Computed values

Formula  System  Method  Remark  Result
near-interface Hf_Si in the HfO2/Si(001) system  8.1 Å into the Si from interface 2, the lower (001) face of Si against HfO2, at a site bonded to 4 Si  HSE06  one site in one model; its depth differs with its charge  net spin moment (charge state +1) 1 μB; length of the Hf atom's shortest bond, to Si (charge state +1) 2.533 Å; intrinsic atomic orbital (IAO) charge of the Hf atom (charge state +1) 0.59 e; largest Hirshfeld spin of one atom, on Hf (charge state +1) 0.16 μB
the gas-phase dissociative ionization e⁻ + BMe3(thf) → BMe3⁺ + THF + 2 e⁻  thf: tetrahydrofuran  r2SCAN-D4//ωB97X-D3(BJ)  not checked against measurements  thermochemical threshold energy at 0 K 9.73 eV